Computed values

bare α-quartz SiO<sub>2</sub>(0001) closed by siloxane bridges, etch step (*O)SiF3 + H2O(g) → *OH + SiF3(OH)(g) (H2O breaking the last Si-O back bond; once the site has reacted with 3 HF), 1.44 nm² supercell | HSE06-D3(BJ)//r²SCAN+rVV10 with a CCSD(T) cluster correction (remark: not checked against measurements) | pre-reaction adsorption energy (negative = favorable) -0.55 eV | energy of reaction for infinitely separated reactants and products 0.23 eV | E(adsorbed products) − E(separated reactants) -0.39 eV | desorption energy of the gas-phase product 0.63 eV